DFT results

1. clean Cu(111), Cl atom (bonded to 3 Cu of the surface) of reacted Si(nPr)Cl3 (split into C3H7Cl2Si (on Cu) and Cl (on Cu)), adsorption density 1.14 nm⁻²: RPBE ΔSCF on r2SCAN+rVV10 geometries (remark: not checked against measurements; other products may be lower) core-level Cl 2p3/2 binding-energy shift (relative to Cl bonded to Si in gaseous Si(nPr)Cl3, after adding the adsorbate-free surface's work function) -3.07 eV
2. AlN(10-10) with one OH on each surface Al atom and one H on each surface N atom, Cl atom (in ClMoO2; bonded to Mo) of the adsorbed product of the step O-H* + MoO2Cl2 → O-MoO2Cl* + HCl, adsorption density 1.08 nm⁻²: PBEsol ΔSCF on r2SCAN+rVV10 geometries (remark: not checked against measurements; the surface is metastable, as it has a lower form; the product may have lower forms) ΔBE(Cl 2p3/2) vs. Cl bonded to Mo in MoO2Cl2(g) -2.66 eV
3. α-cristobalite SiO2(101) with 4.9 single silanols per nm², Cl atom (bonded to Al; accepting an H bond from O; one of 2 alike) of intact adsorbed AlMeCl2, coverage 0.61 per nm²: HSE06 ΔSCF on r2SCAN+rVV10 geometries (remark: not checked against measurements) core-level Cl 2p3/2 binding-energy shift (relative to Cl bonded to Al in gaseous AlMeCl2) -1.11 eV
4. (111) surface of iridium with 25% of its fcc hollows occupied by oxygen in a 2×2 superstructure, Cl atom (in CH3Cl2Si; bonded to Si) of reacted SiMeCl3 (split into CH3Cl2Si (on Ir and O) and Cl (on Ir)), adsorption density 0.98 nm⁻²: PBEsol ΔSCF on r2SCAN+rVV10 geometries (remark: not checked against measurements; other products may be lower) core-level Cl 2p3/2 binding-energy shift (relative to Cl bonded to Si in gaseous SiMeCl3, after adding the adsorbate-free surface's work function) -1.18 eV
5. hydroxylated α-Al2O3(0001), with 15.3 bridging OH per nm², Cl atom (in CH3AlCl; bonded to Al; accepting an H bond from O) of the adsorbed product of the step O-H* + AlMe2Cl → O-AlMeCl* + CH4, coverage 0.73 per nm²: r2SCAN ΔSCF on r2SCAN+rVV10 geometries (remark: not checked against measurements; the product may have lower forms) core-level Cl 2p3/2 binding-energy shift (relative to Cl bonded to Al in gaseous AlMe2Cl) -3.33 eV, initial-state part of the Cl 2p3/2 shift (relative to Cl bonded to Al in gaseous AlMe2Cl) -2.24 eV, final-state (screening) part of the Cl 2p3/2 shift (relative to Cl bonded to Al in gaseous AlMe2Cl) -1.09 eV
6. bare RuAl(110), Cl atom (in Cl2Si; bonded to Si, and to Ru of the surface) of reacted SiCl4 (split into Cl2Si (on Ru) and 2 × Cl (on Al and Ru)), coverage 1.00 per nm²: RPBE ΔSCF on r2SCAN+rVV10 geometries (remark: not checked against measurements; other products may be lower) Cl 2p3/2 binding energy plus the adsorbate-free surface's work function minus the 2p3/2 binding energy of Cl bonded to Si in gaseous SiCl4 -2.75 eV
7. Si(100)-(2×1), with one F on each dimer atom, Cl atom (bonded to Mo; one of 2 alike) of intact adsorbed MoO2Cl2, coverage 0.85 per nm²: HSE06 ΔSCF on r2SCAN+rVV10 geometries (remark: not checked against measurements; a bond of the surface opens; less sure, as electrons probably drifted into a level that the hole pulls down) ΔBE(Cl 2p3/2) vs. Cl bonded to Mo in MoO2Cl2(g) -1.84 eV
8. Mo(110), with half a layer of O in threefold hollows (2×1), Cl atom (in Cl3Si; bonded to Si; one of 3 alike) of reacted SiCl4 (split into Cl3Si (on O) and Cl (on Mo)), coverage 0.89 per nm²: RPBE ΔSCF on r2SCAN+rVV10 geometries (remark: not checked against measurements; other products may be lower) Cl 2p3/2 binding energy plus the adsorbate-free surface's work function minus the 2p3/2 binding energy of Cl bonded to Si in gaseous SiCl4 -1.43 eV
9. Ru(0001), with a quarter layer of O in hcp hollows (2×2), Cl atom (in Cl3Ti; bonded to Ti) of reacted TiCl4 (split into Cl3Ti (on O and Ru) and Cl (on Ru)), coverage 0.99 per nm²: RPBE ΔSCF on r2SCAN+rVV10 geometries (remark: not checked against measurements; other products may be lower) Cl 2p3/2 binding energy plus the adsorbate-free surface's work function minus the 2p3/2 binding energy of Cl bonded to Ti in gaseous TiCl4 -2.75 eV
10. a-InGaZnO4 with OH coverage of 6.9 nm⁻², Cl atom (bonded to Ga of the surface) of reacted SiH2Cl2 (split into ClH2Si (on O) and Cl (on Ga)), adsorption density 0.86 nm⁻²: HSE06 ΔSCF on r2SCAN+rVV10 geometries (remark: not checked against measurements; one small patch, and a learned potential made the glass; the surface is metastable, as it has a lower form; other products may be lower) ΔBE(Cl 2p3/2) vs. Cl bonded to Si in SiH2Cl2(g) -2.89 eV
11. clean Co(0001), Cl atom (in Cl4Mo; bonded to Mo, and to Co of the surface; one of 2 alike) of reacted MoCl5 (split into Cl4Mo (on Co) and Cl (on Co)), adsorption density 1.19 nm⁻²: RPBE ΔSCF on r2SCAN+rVV10 geometries (remark: not checked against measurements; other products may be lower) Cl 2p3/2 binding energy plus the adsorbate-free surface's work function minus the 2p3/2 binding energy of Cl bonded to H in gaseous HCl -4.22 eV
12. bare, unpassivated (-111) surface of the monoclinic polymorph of HfO2, Cl atom (bonded to Hf of the surface) of the adsorbed product of the step HfCl3* → HfCl2* + Cl* (earlier: HfCl4 dissociates at its bond to Cl), adsorption density 0.76 nm⁻²: r2SCAN ΔSCF on r2SCAN+rVV10 geometries (remark: not checked against measurements; the product may have lower forms) ΔBE(Cl 2p3/2) vs. Cl bonded to Hf in HfCl4(g) -3.40 eV, initial-state contribution to the Cl 2p3/2 core-level shift relative to Cl bonded to Hf in gas-phase HfCl4 -2.20 eV, final-state effect on the Cl 2p3/2 core-electron binding energy shift from Cl bonded to Hf in gaseous HfCl4 -1.20 eV
13. clean W(110), Cl atom (in Cl2HSi; bonded to Si, and to W of the surface) of reacted SiHCl3 (split into Cl2HSi (on W) and Cl (on W)), adsorption density 0.88 nm⁻²: PBEsol ΔSCF on r2SCAN+rVV10 geometries (remark: not checked against measurements; other products may be lower) Cl 2p3/2 binding energy plus the adsorbate-free surface's work function minus the 2p3/2 binding energy of Cl bonded to Si in gaseous SiHCl3 -2.90 eV
14. clean TiN(100) surface, Cl atom (bonded to Si, and to Ti of the surface) of intact adsorbed SiMe3Cl, adsorption density 0.86 nm⁻²: r2SCAN ΔSCF on r2SCAN+rVV10 geometries (remark: not checked against measurements; at best metastable, as a reacted form is lower; the hole is probably overscreened in this small cell) core-level Cl 2p3/2 binding-energy shift (relative to Cl bonded to Si in gaseous SiMe3Cl, after adding the adsorbate-free surface's work function) -1.17 eV, final-state (screening) part of the Cl 2p3/2 shift (relative to Cl bonded to Si in gaseous SiMe3Cl, after adding the adsorbate-free surface's work function) -2.02 eV
15. hydroxylated monoclinic ZrO2(-111) surface (4.5 bridging OH/nm²), Cl atom (bonded to Zr of the surface; accepting 2 H bonds from O) of reacted HCl (split into Cl (on Zr) and H (on O)), adsorption density 0.75 nm⁻²: HSE06 ΔSCF on r2SCAN+rVV10 geometries (remark: not checked against measurements; other products may be lower) ΔBE(Cl 2p3/2) vs. Cl bonded to H in HCl(g) -4.51 eV
16. bare Rh(111), Cl atom (bonded to 3 Rh of the surface) of the adsorbed product of the step MoO2Cl2 → MoO2Cl* + Cl*, coverage 1.01 per nm²: PBEsol ΔSCF on r2SCAN+rVV10 geometries (remark: not checked against measurements; the product may have lower forms) Cl 2p3/2 binding energy plus the adsorbate-free surface's work function minus the 2p3/2 binding energy of Cl bonded to Mo in gaseous MoO2Cl2 -2.63 eV
17. bare Pnma-NiSi(010) (shortest cell edge along b), Cl atom (bonded to Si of the surface) of reacted SiH2Cl2 (split into ClH2Si (on Ni and Si) and Cl (on Si)), adsorption density 0.89 nm⁻²: RPBE ΔSCF on r2SCAN+rVV10 geometries (remark: not checked against measurements; the thin slab distorts; the surface is metastable, as it has a lower form; other products may be lower) Cl 2p3/2 binding energy plus the adsorbate-free surface's work function minus the 2p3/2 binding energy of Cl bonded to Si in gaseous SiH2Cl2 -3.08 eV
18. clean NiAl(110) surface, Cl atom (bonded to Zr, and to Al of the surface; one of 4 alike) of intact adsorbed ZrCl4, adsorption density 1.08 nm⁻²: RPBE ΔSCF on r2SCAN+rVV10 geometries (remark: not checked against measurements) Cl 2p3/2 binding energy plus the adsorbate-free surface's work function minus the 2p3/2 binding energy of Cl bonded to Zr in gaseous ZrCl4 -2.53 eV